{"compound": "oxygen vacancy in amorphous In–Ga–Zn–O (In:Ga:Zn = 1:2:1)", "system": "site average", "method": "HISS", "remark": "a learned potential made the glass; not checked against measurements", "transition level below conduction band (+2/0) [eV]": 0.44, "transition level below conduction band (+2/0, after any downhill hop at each charge) [eV]": 0.12}
{"compound": "self-trapped holes (a peroxide at charge +2) in amorphous Ga-Zn oxide (Ga:Zn = 1:5)", "system": "at most a few Å from an O site at E_VBM, starting coordination 1 × Ga (r = 1.89 Å) + 3 × Zn (r = 2.02, 2.08, 2.16 Å)", "method": "DD-PBE0", "remark": "a learned potential made the glass; not checked against measurements, and a related check on crystals missed; one site in one model", "transition level below conduction band (+2/0) [eV]": 1.94, "transition level above valence band (+2/0) [eV]": 1.69}
{"compound": "O at an interstitial site in low-density amorphous InGaZnO4, ρ = 5.24 g cm⁻³", "system": "at a site where it rests at charge 0 as a peroxide ion, with O bonded to Ga at 1.93 Å, Zn at 2.25 Å, In at 2.48 Å, and O bonded to Zn at 2.11 Å, In at 2.15 Å, Zn at 2.38 Å", "method": "HSE06 (relaxed in HSE06)", "remark": "a learned potential made the glass; not checked against measurements, and a related check on crystals missed; one site in one model; includes a lasting rearrangement of the glass; a lower form of another sort isn't counted", "transition level below conduction band (-1/-2) [eV]": 1.71, "transition level above valence band (-1/-2) [eV]": 1.02}
{"compound": "O interstitial in amorphous In-Ga-Zn-O (In:Ga:Zn = 10:1:1)", "system": "site hosting a peroxo group at defect charge 0, one O having In and Ga neighbors at 2.12 and 2.15 Å respectively, its partner two In at 2.17 and 2.18 Å", "method": "DD-PBE0", "remark": "a learned potential made the glass; not checked against measurements, and a related check on crystals missed; a single hole may be bound too weakly; one site in one model; includes a lasting rearrangement of the glass; a lower form of another sort isn't counted", "transition level below conduction band (-1/-2) [eV]": 1.35, "transition level above valence band (-1/-2) [eV]": 1.35}
{"compound": "O_i in a-Ga-Zn-O (Ga:Zn = 1:1)", "system": "site adopting a peroxide structure at charge 0, where one O sits 1.92 and 1.93 Å from two Ga and the other 2.04 and 2.13 Å from two Zn", "method": "r²SCAN", "remark": "a learned potential made the glass; not checked against measurements, and a related check on crystals missed; a single hole may be bound too weakly; one site in one model; may include the glass's own relaxation; includes a lasting rearrangement of the glass; a lower form of another sort isn't counted; the holes would rather be in the valence band", "transition level below conduction band (-1/-2) [eV]": 1.66, "transition level above valence band (-1/-2) [eV]": -0.06}
{"compound": "H_i in a-In-Sn-O (In:Sn = 9:1)", "system": "mean of the samples", "method": "HISS", "remark": "a learned potential made the glass; not checked against measurements; some of its traps are shallow in r2SCAN, and may ionise in a larger cell", "transition level below conduction band (+1/-1, between each charge's most stable site) [eV]": -0.86}
{"compound": "O2_i molecule in a-In-Ga-Zn-O at an In:Ga:Zn atomic ratio of 4:2:3", "system": "at a site beside a void where it rests at charge 0 as a triplet O2 molecule, with O bonded to Zn at 2.32 Å, Zn at 2.37 Å, and O bonded to Zn at 2.23 Å", "method": "r²SCAN", "remark": "a learned potential made the glass; not checked against measurements, and a related check on crystals missed; one site in one model; includes a lasting rearrangement of the glass; in a larger cell the conduction band may take its electrons", "transition level below conduction band (-1/-2) [eV]": 0.10}
{"compound": "interstitial H in amorphous In2O3 (in cells of 150 atoms)", "system": "150-atom sample no. 6", "method": "r²SCAN", "remark": "a learned potential made the glass; not checked against measurements; the RPA puts such levels lower in energy", "transition level below conduction band (+1/-1, between each charge's most stable site, counting only the hydride at -1) [eV]": -1.48}
{"compound": "vacant O site in amorphous In–Ga oxide (In:Ga = 2:1)", "system": "site average", "method": "DD-PBE0", "remark": "a learned potential made the glass; not checked against measurements; some of its traps are shallow in r2SCAN, and may ionise in a larger cell; leaves out sites that trap nothing; at some sites another trap is over 1 eV lower", "transition level below conduction band (+2/0) [eV]": -0.16}
{"compound": "O interstitial in amorphous In-Ga-Zn-O (In:Ga:Zn = 2:3:1)", "system": "site that relaxes to a peroxide ion in charge state 0, with one O bonded to Ga at 1.90 Å and In at 2.16 Å and the second O to Ga at 1.94 Å and Zn at 2.18 Å", "method": "HSE06", "remark": "a learned potential made the glass; not checked against measurements, and a related check on crystals missed; the RPA puts such levels lower in energy; one site in one model; includes a lasting rearrangement of the glass", "transition level below conduction band (0/-2) [eV]": 1.38}
{"compound": "substitutional chlorine impurity (Cl_O) in an amorphous oxide of In and Ga in the atomic ratio 3:1", "system": "O site, first-shell In at 2.15, 2.16, 2.17 and 2.21 Å in the undefected cell", "method": "r²SCAN", "remark": "a learned potential made the glass; not checked against measurements; one site in one model; one of its charges may have a lower form; includes a lasting rearrangement of the glass; in a larger cell the conduction band may take its electrons", "transition level below conduction band (+1/-1) [eV]": -1.27}
{"compound": "oxygen vacancy in amorphous In–Ga–Mg–O (In:Ga:Mg = 1:1:1)", "system": "site average", "method": "HSE06", "remark": "a learned potential made the glass; not checked against measurements; the RPA puts such levels lower in energy; at some sites another trap is over 1 eV lower", "transition level below conduction band (+2/0) [eV]": 0.33, "transition level below conduction band (+2/0, after any downhill hop at each charge) [eV]": 0.21, "transition level below conduction band (+2/0, with both charges kept at one site) [eV]": 0.46}
{"compound": "hexagonal germanium dioxide", "system": "W-on-Ge substitution (WGe)", "method": "DD-RSH-CAM", "remark": "spin-orbit coupling matters here, and is left out; less sure for a partly filled d or f shell; the host's gap may be too wide", "transition level below conduction band (+2/+1) [eV]": 3.79, "transition level below conduction band (+1/0) [eV]": 2.19}
{"compound": "O_i in a-Ga-Zn-O (Ga:Zn = 2:1)", "system": "site average", "method": "HSE06 (relaxed in HSE06)", "remark": "a learned potential made the glass; not checked against measurements, and a related check on crystals missed; the RPA puts such levels lower in energy", "transition level below conduction band (0/-2) [eV]": 1.64}
{"compound": "H_i in a-In-Nb-O (In:Nb = 5:1)", "system": "site average", "method": "DD-PBE0", "remark": "a learned potential made the glass; not checked against measurements; single trapped electrons weren't searched, and may be lower in hybrids; some of its traps are shallow in r2SCAN, and may ionise in a larger cell", "transition level below conduction band (+1/-1) [eV]": -0.19, "transition level below conduction band (+1/-1, after any downhill hop at each charge) [eV]": -0.16}
{"compound": "single F-for-O substitution in an amorphous oxide with cation composition In:Ga:Zn = 3:1:1", "system": "at an O site with original In–O bond lengths of 2.06, 2.06 and 2.17 Å", "method": "HSE06", "remark": "a learned potential made the glass; not checked against measurements; one site in one model; one of its charges may have a lower form; it settled at another place or with other bonds; includes a lasting rearrangement of the glass", "transition level below conduction band (+1/-1) [eV]": -0.58}
{"compound": "O interstitial in amorphous In-Ga-Zn-O (In:Ga:Zn = 1:1:2)", "system": "at a site where it rests at charge 0 as a peroxide ion, with O bonded to In at 2.17 Å, Zn at 2.25 Å, In at 2.31 Å, and O bonded to Zn at 1.95 Å, In at 2.12 Å", "method": "HISS", "remark": "a learned potential made the glass; not checked against measurements, and a related check on crystals missed; a single hole may be bound too weakly; one site in one model", "transition level below conduction band (0/-1) [eV]": 1.11, "transition level below conduction band (-1/-2) [eV]": 2.21, "transition level above valence band (0/-1) [eV]": 2.26, "transition level above valence band (-1/-2) [eV]": 1.16}
{"compound": "amorphous SnO2 containing an H_i defect", "system": "156-atom supercell, sample 5", "method": "r²SCAN", "remark": "a learned potential made the glass; not checked against measurements; the RPA puts such levels lower in energy", "transition level below conduction band (+1/-1, between each charge's most stable site, counting only the hydride at -1) [eV]": -1.42}
{"compound": "vacant O site in amorphous In–Si oxide (In:Si = 5:1)", "system": "11 sites averaged, 2 In and 1 Si around the O site", "method": "HSE06", "remark": "a learned potential made the glass; not checked against measurements; the RPA puts such levels lower in energy; leaves out sites that trap nothing; some of its traps are shallow in r2SCAN, and may ionise in a larger cell", "transition level below conduction band (+2/0) [eV]": -0.85, "transition level below conduction band (+2/0, after any downhill hop at each charge) [eV]": -1.02}
{"compound": "O interstitial in amorphous In-Ga-Zn-O (In:Ga:Zn = 3:1:2)", "system": "site hosting a peroxide anion at net defect charge 0, cation–O distances 1.86 Å (Ga) and 2.27 Å (In) for one atom, 2.02 Å (Zn) and 2.32 Å (In) for the other", "method": "HSE06 (relaxed in HSE06)", "remark": "a learned potential made the glass; not checked against measurements, and a related check on crystals missed; one site in one model", "transition level below conduction band (0/-1) [eV]": 0.15, "transition level below conduction band (-1/-2) [eV]": 1.07}
{"compound": "substitutional nitrogen impurity (N_O) in an amorphous oxide of Ga and Zn in the atomic ratio 1:2", "system": "O site originally coordinated by Ga (1.85 Å) and three Zn (2.01, 2.01 and 2.10 Å)", "method": "DD-PBE0", "remark": "a learned potential made the glass; not checked against measurements, and a related check on crystals missed; a single hole may be bound too weakly; one site in one model; may include the glass's own relaxation", "transition level below conduction band (+1/0) [eV]": 1.99, "transition level below conduction band (0/-1) [eV]": 2.28, "transition level above valence band (+1/0) [eV]": 2.02, "transition level above valence band (0/-1) [eV]": 1.73}
{"compound": "O_i in a-Ga-Zn-O (Ga:Zn = 5:1)", "system": "where the defect of charge 0 is a peroxide species, each O coordinated to Ga and Zn, the first at 1.98 and 2.02 Å, the second at 1.89 and 2.06 Å, respectively", "method": "HSE06", "remark": "a learned potential made the glass; not checked against measurements, and a related check on crystals missed; the RPA puts such levels lower in energy; one site in one model; includes a lasting rearrangement of the glass", "transition level below conduction band (0/-2) [eV]": 1.57}